DFT results

Within r²SCAN+rVV10 with HSE06 band edges, the $\mathrm{V_{S}}$ defect in monoclinic BaSrTiS$_{4}$ (P2$_{1}$/m, No. 11) (site 2e at 0.92 0.25 0.64) (remark: further charges may be stable) is found to have a no. of unpaired electrons for defect charge +2 of 0.00, a no. of unpaired electrons for defect charge +1 of 1 and a no. of unpaired electrons for defect charge 0 of 0.00.
The (10-110) surface of SnSb2Te4 (R-3m) (ending in Te over Sb, from the bulk band edges) was studied in DFT-HSE06, where its EA equals 4.00 eV.
Within r²SCAN with HSE06 band edges, the $\mathrm{Ni_{Sn}}$ defect in orthorhombic Zn$_{2}$SnO$_{4}$ (Cmmm, No. 65) (remark: further charges may be stable) is found to have a (-/0) level relative to the valence band maximum of 1.31 eV, a (-/0) level's depth below the conduction band minimum of 1.17 eV and a (2-/-) level's depth below the conduction band minimum of 0.21 eV.
Within r²SCAN+rVV10, the (111) P2 S7 U1 surface (No. 70) (outermost layer 2 S, subsurface S, from the bulk band edges) is found to have an EA of 5.43 eV.
TiAsTe4 (C2/m) was studied in r²SCAN+rVV10, where its calculated single-layer band gap equals 0.00 eV.
Within DFT-r2SCAN, full-Heusler Pd$_{2}$MnSn(1 1 1) (outermost layer half a plane of Mn, subsurface Pd) is found to have an outward relaxation of surface Mn atoms relative to the slab center of -0.27 Å.
The $\mathrm{I_{Te}}$ defect in rhombohedral GaGeTe (R-3m, No. 166) (in the growth that favours it most) was studied in r²SCAN+rVV10 with HSE06 band edges, where its defect formation energy of the +1 charge state for E$_{F}$ at the valence band edge equals 0.84 eV, its defect formation energy of the 0 charge state for E$_{F}$ at the valence band edge equals 1.70 eV and its defect formation energy of the -1 charge state for E$_{F}$ at the valence band edge equals 2.30 eV.
orthorhombic CeTeCl(1 0 1) (Pnma, No. 62) (outermost layer CeTe, subsurface Te) was studied in r²SCAN+rVV10, where its bulk CBM minus lowest unoccupied surface-state energy equals 0.40 eV and its directionally averaged tensile surface stress equals 1.0 N/m.